Calculations on substitutional B on the O site in C-type Sc2O3 with HSE06 (remark: the host's gap may be too narrow) yield a transition level above valence band (+3/+2) of 3.95 eV, a transition level below conduction band (+3/+2) of 1.76 eV, a transition level above valence band (0/-1) of 4.28 eV, a transition level below conduction band (0/-1) of 1.43 eV, a transition level above valence band (-1/-3) of 5.30 eV and a transition level below conduction band (-1/-3) of 0.41 eV.
Calculations on substitutional Sb on the P site in cubic BP (defect conc. 1E20/cm³, charge 0) with HSE06 (partly with r²SCAN force constants) + T-matrix and Boltzmann transport (remark: the same calculation in r2SCAN missed its lab check) yield a reduction of the lattice thermal conductivity at 300 K of 69 % and an added thermal resistivity at 300 K of 4.2 m K/kW.
With PBEsol on HSE06 geometries, we obtain for interstitial Ta in beta-Si3N4 (charge +1, spin 1, about S6 symmetry, nucleus: Si with 4 N at 1.72 to 1.76 Å, 3.48 Å from the atom with the most spin, mean of 6 alike) (remark: the isotropic part lacks core polarization) an isotropic ²⁹Si hyperfine coupling a of -8.01 MHz and an axial ²⁹Si hyperfine coupling b (A∥ = a + 2b) of -0.42 MHz.
Calculations on the reaction SiH3CH3(g) → SiH2CH3* + H* (dissociative adsorption) at the two atoms of one dimer (bare Si and bare Si) on clean Si(001)-2×1, with one Ge atom just under the site (2.36 nm² cell) with transition-state theory on r²SCAN+rVV10 (remark: this method missed its lab check on barriers) yield a log10 of the rate constant of crossing the barrier in s⁻¹ (from the adsorbed state, 800 °C) of 10.9 and a log10 of the rate constant of crossing the barrier in s⁻¹ (from the adsorbed state, 1000 °C) of 11.1.
With r²SCAN, we obtain for an O atom (bonded to 2 In and 2 Zn at 1.93 to 2.37 Å) in underdense amorphous InGaZnO4 of density 5.53 g/cm³ (melt-quench model no. 5, without defects) (remark: such values missed their lab check; a learned potential made the glass) a quadrupole coupling C_Q of ¹⁷O of 3.02 MHz and a field-gradient asymmetry η of 0.80.
Calculations on gaseous NiPr2 (name: diisopropylaminyl radical) with binary-encounter-Bethe (BEB) theory on Hartree-Fock orbitals with an ωB97M-V threshold yield a peak total electron-impact ionization cross section of 17.5 Å².
With r²SCAN molecular dynamics, we obtain for one impact of a neutral 75 eV Ar atom on bare (100) face of Si with tilted dimers in p(2×2) periodicity (0° off normal, aimed 0.1 Å from the uppermost Si, initial line of flight 0.10 Å from top Si and 1.82 Å from Si at depth 1.4 Å, T_sub = 0 K, depth w.r.t. the uppermost host atom (+ below, − above)) (remark: one trajectory, not a mean) a kinetic energy of the slab (at 25.6 fs) of 67.61 eV, a kinetic energy of the slab (at 48.5 fs) of 58.52 eV, a kinetic energy of the slab (at 123 fs) of 9.91 eV, a kinetic energy of the slab (at 207 fs) of 8.92 eV, a kinetic energy of the slab (at 276 fs) of 9.72 eV and a kinetic energy of the slab (at 333 fs) of 7.11 eV.
With r²SCAN, we obtain for substitutional F on the O site adjacent to substitutional N on the O site in baddeleyite-type HfO2 (lowest formation energy configuration for each q) (remark: the pair may not be bound; the supercell may bias an open shell's anisotropy; not checked against measurements) a lowest principal value of the elastic dipole (positive if it expands the crystal) (charge +3, Fermi level at the valence band top) of -1.9 eV, a middle principal value of the elastic dipole (positive if it expands the crystal) (charge +3, Fermi level at the valence band top) of 9.6 eV and a highest principal value of the elastic dipole (positive if it expands the crystal) (charge +3, Fermi level at the valence band top) of 12.3 eV.
Calculations on an isolated slab with 8 metal-atom layers built from bulk ferroelectric Pca21 Hf0.5Zr0.5O2 in the (101) orientation (P ∥ c, alternating Hf/Zr planes, 2 H2O(ads)/37 Å² on each face) with r²SCAN+rVV10 (remark: not checked against measurements; it may have no barrier to the lower form; only metastable) yield an effective coordination number in cation layer 1 (counted from the polarization's positive face) of 6.2, an effective coordination number in cation layer 2 (counted from the polarization's positive face) of 6.7, an effective coordination number in cation layer 3 (counted from the polarization's positive face) of 6.6, an effective coordination number in cation layer 4 (counted from the polarization's positive face) of 6.6, an effective coordination number in cation layer 5 (counted from the polarization's positive face) of 6.6 and an effective coordination number in cation layer 6 (counted from the polarization's positive face) of 6.3.
Calculations on the gas-phase reaction Si(CH3)3(N(CH3)2) + SiH(OSiH3)3 → SiH(CH3)3 + Si(OSiH3)3(N(CH3)2) (second reactant: a molecular model of a hydride; surface modeled: silica) with ωB97X-D3(BJ) yield a Si-N distance (reacting bond in the first reactant) of 1.74 Å, a Si-N Mayer bond order (reacting bond in the first reactant) of 1.07, a Hirshfeld charge on the Si in the first reactant of 0.41 e, a Si-H distance (reacting bond in the second reactant) of 1.47 Å, a Si-H Mayer bond order (reacting bond in the second reactant) of 0.97 and a Hirshfeld charge on the Si at the reaction site in the second reactant of 0.56 e.
With scalar-relativistic LDA, we obtain for a two-atom system of uncharged Cr and Ni in free space (zero of energy at infinitely separated atoms, lowest electronic state obtained) (remark: not checked against measurements) an interaction energy (2 Å apart) of -2.662 eV.
Calculations on the reaction benzaldehyde → benzaldehyde* (bound by its C and its O) on amorphous Al2O3 with 7.2 OH/nm² (1.11 nm² periodic slab, gas held at 10 Pa) with transition-state theory on rev-vdW-DF2//r²SCAN+rVV10 (remark: this method missed its lab check on sticking probabilities; one patch of a glass that a learned potential made; the slab has a lower form; with estimated vibrations) yield a log10 of the rate constant of the reaction from the adsorbed state in s⁻¹ (250 °C) of 1.1.
With PBE0-D3(BJ), we obtain for gaseous Hf(CF3)(NMe2)3 a dipole moment of 4.62 D, a HOMO energy of -6.51 eV, a calculated HOMO-LUMO gap of 6.09 eV, a zero-point energy of 675.5 kJ/mol, a standard entropy at 298 K of 615 J/(mol K) and a harmonic wavenumber of the strongest infrared band of 2982 cm-1.
With transition-state theory on r²SCAN+rVV10, we obtain for the reaction Si-C + H2 → Si-H + H-C of one molecule with one Si-C bond in amorphous SiC:H dielectric whose H atomic fraction is 42% (represented by Si40C44H60) (at one 1.97 Å bond picked for a low transition state, with the attacked Si bonded to 3 C and 1 Si, and the leaving C to 2 H and 2 Si at angles of 103°, 110° and 130° to the bond) (remark: not checked against measurements; the glass is a bond-switching model; other bonds change too; may be several orders of magnitude too high; no tunnelling or back reaction) a log10 of the rate constant in s⁻¹ (once the molecule is beside the bond, 25 °C) of -6.5 and a log10 of the rate per bond in s⁻¹ (in equilibrium with the gas at 1 bar, 25 °C) of -26.6.
Calculations on the aqueous equilibrium [Zn(CH2N5)(H2O)5]⁺ + CH2N5⁻ ⇌ [Zn(CH2N5)2(H2O)4] + H2O (ligand, in any protonation state: 5-aminotetrazolate) with PBE0-D3(BJ)/SMD//B3LYP-D4 with 12 explicit outer waters (remark: the same calculation in ωB97M-V/SMD missed its lab check; the method's mean absolute error on like measurements is 2.2 log units) yield a log10 of the binding constant at 25 °C of 2.6.
With PBEsol on rescaled r²SCAN geometries, we obtain for an added oxygen atom in amorphous W2N (averaged over supercells, no ZPE correction) (remark: not checked against measurements; a cell of the glass isn't fully settled; a learned potential made the glass) a solution energy at the most stable site (per atom, from triplet O2 gas) of -3.05 eV.
Calculations on PhSH adsorbed on bare Cu(111) (coverage 1.14 per nm², intact) with vdW-DF2 (remark: the same calculation in r2SCAN+rVV10 missed its lab check) yield an adsorption energy (negative if bound) of -0.62 eV.
Calculations on CC(O)CHC(C)O* on Mo(111) with RPBE//rev-vdW-DF2 (remark: the same calculation in rev-vdW-DF2 missed its lab check) yield a formation energy (against CH4(g), H2O(g) and H2(g)) of 6.86 eV.
Calculations on the band of the rock of NH2 bonded to Si (one mode per cell) at the reacting site before the step N-H* + SiMe3(NMe2) → N-SiMe3* + HNMe2 on α-cristobalite SiO2(101) with 4.9 NH2 per nm² (1.6 nm² cell) with r²SCAN+rVV10 (remark: such values missed their lab check in r2SCAN+rVV10; one of several forms of this termination) yield a harmonic wavenumber of 914 cm-1 and a harmonic wavenumber with D in place of H of 764 cm-1.
With r²SCAN with HSE06 band edges, we obtain for P on O's site in rutile GeO2 (P42/mnm) (remark: such peaks were too low in GaN; this method missed its lab check on levels) an emission peak if radiative (hole capture at charge -1) of 2.54 eV.
Calculations on Se-site Sn in free-standing 1T-PtSe2 single layer with HSE06 (remark: an unsure charge correction; such values missed their lab check) yield a transition level above valence band (+2/+1) of -0.40 eV, a transition level below conduction band (+2/+1) of 2.38 eV, a transition level relative to the vacuum level (+2/+1) of -6.54 eV, a transition level above valence band (-1/-2) of 2.05 eV, a transition level below conduction band (-1/-2) of -0.08 eV and a transition level relative to the vacuum level (-1/-2) of -4.08 eV.
With r²SCAN with HSE06 band edges, we obtain for substitutional P on the O site in cubic Y2O3 (using elemental reference phases for the atomic chemical potentials) (remark: not checked against measurements) a formation energy with Fermi level in mid gap of 6.77 eV and a most stable charge with Fermi level in mid gap of 1 e.
With ωB97M-V/SMD//B3LYP-D4 with no outer waters, we obtain for the aqueous conversion of [MoF3(OH)2(H2O)]⁻ (distorted octahedral, triplet) to [MoOF3(H2O)2]⁻ (octahedral, singlet) (balanced by liquid water) (remark: not checked against measurements) a standard Gibbs energy change at 25 °C of 42.7 kJ/mol.
With LC-ωPBE-D3(BJ)/SMD//B3LYP-D4, we obtain for water attack facilitated by HF(aq) on the SiN_x model cluster Si(NH2)3-N(SiH3)2 with rupture of the Si–N bond (1 M etchant, 3 more waters treated explicitly, associative channel) (remark: this method missed its lab check) a Gibbs energy of the sixth intermediate relative to the separated reactants (adduct, 25 °C) of -19.2 kJ/mol, a Gibbs energy of the seventh transition state relative to the separated reactants (Si-N breaks, 25 °C) of -9.2 kJ/mol and a Gibbs energy of the product complex relative to the separated reactants (25 °C) of -80.4 kJ/mol.
Calculations on substitutional Hf on the Li site in LiNbO3-type LiTaO3 with r²SCAN (remark: the spin is unsure) yield a unpaired electrons (charge +3) of 0.0 and a unpaired electrons (charge +2) of 1.
With ωB97X-D3(BJ), we obtain for gaseous TiCpBr3⁻ (doublet, anion of: tribromo(cyclopentadienyl)titanium) a zero-point energy of 2.383 eV.
With LDA, we obtain for polar orthorhombic (Pca21) HfO2 with Lu on 6.25% of the cation sites and Nb on 6.25% of the cation sites (stress-free, one quasi-random Hf28Lu2Nb2O64 cell, single domain, axis 1 the long one and 3 along the polarization as counted from fluorite) (remark: not checked against measurements) an elastic constant C44 of 93 GPa, an elastic constant C55 of 99 GPa and an elastic constant C66 of 140 GPa.
Calculations on interstitial Cu in Ti2AlC (P63/mmc) with r²SCAN yield a Bader charge of Cu of -2.40 e, a magnetic moment of Cu of 0.0 μB, a relaxation volume of 8.1 Å³, a shortest Cu-Al distance of 2.23 Å and a shortest Cu-Ti distance of 2.85 Å.
With r²SCAN+rVV10, we obtain for initially bare TiN(100), after replacing 11.2 N per nm² by O (0.71 nm² cell) (remark: the slab may be too thin) a mean Bader charge (added O bonded to 5 Ti) of -1.45 e and a mean O-Ti bond length (added O bonded to 5 Ti) of 2.183 Å.
With CCSD(T)//ωB97X-D3(BJ), we obtain for the gas-phase dissociative ionization e⁻ + AlCl(OH)2 → Al(OH)2⁺ + Cl + 2 e⁻ (remark: not checked against measurements; a structure keeps a stray imaginary mode) a thermochemical threshold energy at 0 K of 12.36 eV.
With ωB97M-V/SMD//B3LYP-D4, we obtain for the second transition state in the aqueous oxidation of the Si-H bond of Si(SiH3)3-H (a cluster model of silicon) by H2O2 with F⁻ (3 further explicit waters, etchant at 1 mol/L, its parts already together, multistep oxidation; at this point: H-O forms, Si-H breaks, O-O breaks and H transfer) a Si-H Wiberg bond order (bond to the leaving group) of 0.55, an intrinsic atomic orbital charge on the central Si of 0.38 e and an intrinsic atomic orbital charge on the leaving H of -0.21 e.
With B2GP-PLYP-D3(BJ)//ωB97X-D3(BJ), we obtain for the EI fragmentation XeF + e⁻ → F⁺ + Xe + 2e⁻ in the gas phase (remark: not checked against measurements) a thermochemical threshold energy at 0 K of 17.49 eV.